Simulation summary

We ran WC on the (11-20) facet of Pt4Cu3Al3 (#156) (t_film = 6.2 Å) (remark: doubtful) and found that its D(E) averaged from about 0.2 eV below to about 0.2 eV above E_F is 0.393 states/eV per atom.
We ran PBEsol on the (11-20) surface of TaMo3C2N2 (P-6m2) (7.2 Å film) and found that its D(E) averaged from about 0.2 eV below to about 0.2 eV above E_F is 0.475 states/eV per atom.
We ran HSE06 on the (100) facet of TaRhCoZn (#119) (t_film = 6.0 Å) and found that its D(E) averaged from about 0.2 eV below to about 0.2 eV above E_F is 0.765 states/eV per atom.
We ran r2SCAN+rVV10 on the (100) facet of disilicon carbide (#119) (t_film = 9.7 Å) and found that its D(E) averaged from about 0.2 eV below to about 0.2 eV above E_F is 0.139 states/eV per atom.
We ran HSE06 on the (0001) surface of Ni3AuSb8 (R-3) (3.6 Å film) (remark: doubtful) and found that its D(E) averaged from about 0.2 eV below to about 0.2 eV above E_F is 0.472 states/eV per atom.
When orthorhombic ruthenium diboride is calculated with r2SCAN, the D(E) averaged from about 0.2 eV below to about 0.2 eV above E_F is 0.193 states/eV per atom.
We ran PBEsol on the (10-10) facet of Y3Au5 (#189) (t_film = 6.3 Å) and found that its D(E) averaged from about 0.2 eV below to about 0.2 eV above E_F is 0.692 states/eV per atom.
We ran PBEsol on the (110) facet of HfTiCu (#107) (t_film = 8.6 Å) and found that its D(E) averaged from about 0.2 eV below to about 0.2 eV above E_F is 1.330 states/eV per atom.
We ran MGGAC on AgCuAl3 (I4mm) and found that its D(E) averaged from about 0.2 eV below to about 0.2 eV above E_F is 0.315 states/eV per atom.
When the (100) facet of PtZn3 (#59) (t_film = 8.7 Å) is calculated with optB88-vdW, the D(E) averaged from about 0.2 eV below to about 0.2 eV above E_F is 0.319 states/eV per atom.
We ran r2SCAN+SOC on the (001) surface of BaSrGe3 (Cmcm) (6.3 Å film) and found that its D(E) averaged from about 0.2 eV below to about 0.2 eV above E_F is 0.588 states/eV per atom.
When the (010) facet of WInO4 (#65) (t_film = 14.1 Å) is calculated with HSEsol, the D(E) averaged from about 0.2 eV below to about 0.2 eV above E_F is 0.258 states/eV per atom.
We ran r2SCAN on CoPd4Al5 (P4/mmm) and found that its D(E) averaged from about 0.2 eV below to about 0.2 eV above E_F is 0.286 states/eV per atom, its spin polarization ratio near the Fermi energy is 4.76 % and its maximum local spin moment is 1.001 Bohr magnetons.
When the (100) facet of VW (#65) (t_film = 7.7 Å) is calculated with r2SCAN+D3(BJ)-ATM (remark: doubtful), the D(E) averaged from about 0.2 eV below to about 0.2 eV above E_F is 0.884 states/eV per atom, the spin polarization ratio near the Fermi energy is 39.60 % and the maximum local spin moment is 1.794 Bohr magnetons.
When the (010) surface of PtSeTe (P21/m) (7.8 Å film) is calculated with LDA+SOC, the D(E) averaged from about 0.2 eV below to about 0.2 eV above E_F is 0.611 states/eV per atom.
When the (11-20) surface of Au3AgZn4 (R-3m) (4.4 Å film) is calculated with HSE06, the D(E) averaged from about 0.2 eV below to about 0.2 eV above E_F is 0.348 states/eV per atom.